formula  space group  case  method  remark  ΔEf [eV]  experiment
monoclinic RuPtO4  P2_1/c  neutral interstitial B, 24-atom supercell, elemental reference states  optB88-vdW  doubtful: it includes the strain energy of another functional's geometry  -0.69  -
tetragonal Zr2PdSi2  P4/mbm  neutral Si self-interstitial, 40-atom supercell, elemental reference states  GGA-PBEsol  -  0.98  -
trigonal Ca3Bi2Sb  P-31m  neutral Bi monovacancy, 36-atom supercell, elemental reference states  DFT-LDA  doubtful: it includes the strain energy of another functional's geometry  1.04  -
orthorhombic PbSn2Te3  Immm  neutral Pb antisite on the Sn site, 30-atom supercell, elemental reference states  rSCAN  doubtful: it includes the strain energy of another functional's geometry  -0.57  -
monoclinic Zr4NbCN4  Cm  neutral N self-interstitial, 30-atom supercell, elemental reference states  r²SCAN  -  2.37  -
triclinic Ga6P2AsSb3  P1  neutral As antisite on the Ga site (site 5 of 6), 24-atom supercell, elemental reference states  r²SCAN  -  1.85  -
tetragonal Sr2TiPd3As4  P-4m2  neutral Sr antisite on the Ti site, 40-atom supercell, elemental reference states  PET-OMAD-S (machine-learned potential)  -  0.34  -
HfSnS2Te2  P3m1  neutral Te-on-S antisite (next to 3 Hf), 24-atom cell, from the pure elements  DFT-LDA  doubtful: it includes the strain energy of another functional's geometry  1.19  -
orthorhombic KH2N  P2_12_12  neutral N self-interstitial, 32-atom supercell, elemental reference states  DFT-LDA  doubtful: it includes the strain energy of another functional's geometry  1.10  -
LaIr6Sn4  P-6m2  neutral Sn vacancy (6-fold site), 33-atom cell, from the pure elements  r²SCAN  -  3.25  -
monoclinic ordered Ta0.125Nb0.875As0.375P0.625  C2  neutral Nb monovacancy (site 1 of 4), 32-atom supercell, elemental reference states  PET-OMAD-S+D3(BJ) (machine-learned potential)  -  3.90  -
YPd2Al  P63/mmc  neutral Al-on-Y antisite, 32-atom cell, from the pure elements  rMS-RPBEl  doubtful: it includes the strain energy of another functional's geometry  1.29  -
triclinic CdBiSb  P1  neutral Cd monovacancy (site 2 of 2), 36-atom supercell, elemental reference states  r²SCAN  -  0.25  -
HfTi3C2  P63/mmc  neutral H interstitial, 48-atom cell, from the pure elements  HSE  doubtful: it includes the strain energy of another functional's geometry  -0.69  -
tetragonal Co2Ni3Cu2  I4mm  neutral Cu monovacancy (next to 8 Cu and 4 Ni), 35-atom supercell, elemental reference states  r²SCAN  -  1.29  -
monoclinic ordered In0.5Ga0.5P0.25Sb0.75  Cm  neutral P antisite on the Sb site (site 6 of 6), 48-atom supercell, elemental reference states  PET-MAD-S 1.6 (machine-learned potential)  -  -0.03  -
monoclinic ordered Ga0.75Al0.25P0.375As0.625  Pm  neutral P monovacancy (site 2 of 3), 32-atom supercell, elemental reference states  SevenNet-l3i5 (machine-learned potential)  -  3.05  -
orthorhombic ordered Mg0.5Zn1.5SiO4  Imm2  neutral O monovacancy (next to 1 Si and 3 Zn), 28-atom supercell, elemental reference states  r2SCAN+D4  doubtful: it includes the strain energy of another functional's geometry  5.00  -
hexagonal Ti4SnBiN2  P-6m2  neutral N monovacancy, 32-atom supercell, elemental reference states  DFT-LDA  doubtful: it includes the strain energy of another functional's geometry  5.32  -
orthorhombic Mn5Co6Ge  Immm  neutral Mn monovacancy (site 1 of 3), 24-atom supercell, elemental reference states  HSE  doubtful: it includes the strain energy of another functional's geometry  0.03  -
tetragonal Sc2CoGa  P4/mmm  neutral Ga monovacancy, 32-atom supercell, elemental reference states  HSE  doubtful: it includes the strain energy of another functional's geometry  2.04  -
monoclinic Ti3NbCo8  Cm  neutral Co monovacancy (site 1 of 4), 36-atom supercell, elemental reference states  r2SCAN+rVV10  -  1.72  -
tetragonal RuRhGa2  P4/mmm  neutral Rh antisite on the Ga site, 32-atom supercell, elemental reference states  PET-OMAD-S (machine-learned potential)  -  1.77  -
Sn2Ge6Se7Te  Pm  neutral Se vacancy (site 4 of 7), 32-atom cell, from the pure elements  PET-OMat-S (machine-learned potential)  doubtful: it includes the strain energy of another functional's geometry  2.10  -
ordered Hf0.8Zr0.2Se1.6Te0.4  -  neutral Se monovacancy (site 8 of 8) in a sheet, 30-atom supercell, elemental reference states  PET-OMat-S (machine-learned potential)  doubtful  2.89  -
orthorhombic FeNi5B6  Amm2  neutral Fe antisite on the Ni site (site 2 of 3), 36-atom supercell, elemental reference states  HSE  doubtful: it includes the strain energy of another functional's geometry  0.25  -
AuInCr4S8  F-43m  neutral Au-on-Cr antisite, 28-atom cell, from the pure elements  r²SCAN  -  3.69  -
monoclinic MgAgF4  P2_1/c  neutral interstitial H, 24-atom supercell, elemental reference states  MACE-MPA-0 (machine-learned potential)  -  -1.66  -
rhombohedral Zr5P2S4  R-3m  neutral Zr monovacancy (site 2 of 3), 33-atom supercell, elemental reference states  rVV10  -  1.80  -
cubic diamond (C)  -  neutral vacancy, 54-atom supercell, elemental reference states  Tersoff (force field)  -  3.46  C (graphite, P63/mmc): vacancy formation energy 7 eV (experimental estimate)
monoclinic ordered Ga0.5Al0.5P  C2  neutral P antisite on the Ga site (site 1 of 4), 32-atom supercell, elemental reference states  mBEEF  doubtful: it includes the strain energy of another functional's geometry  3.33  -
rhombohedral ordered Hg0.5Zn0.5S  R3m  neutral Hg antisite on the Zn site, 28-atom supercell, elemental reference states  GGA-PBEsol  -  1.16  -